First-principles data

gupeiite (Fe$_{3}$Si) | revTPSS | v$_{L}$: 7.18 km/s | v$_{T}$: 3.91 km/s | Debye temperature (Θ$_{D}$): 581 K [measured: Debye temperature 437 K (calorimetric)]
YbIn$_{3}$ (Pm$\bar{3}$m) | rVV10 | v$_{L}$: 3.00 km/s | v$_{T}$: 1.73 km/s | Debye temperature (Θ$_{D}$): 193 K